Computed values

HSE06+SOC run on Zn0.375Cd0.625Se/Hg0.3125Mg0.6875S0.625Te0.375 on Zn0.375Cd0.625Se(001) finished: electron barrier from the first layer into the second = 0.208 eV, hole barrier from the first layer into the second = -0.169 eV, calculated first layer's gap = 1.630 eV, calculated second layer's gap = 1.670 eV
r2SCAN+rVV10 run on P4/mmm NbRu(111) on P-421m BaTe3(100) (remark: this method failed a lab check: work of separation) finished: work of separation = 3.21 J/m²